Calculated properties

## AgZrNO (P4/mmm), at 2.5 GPa
r²SCAN results
ΔV/V_0: -1.188 %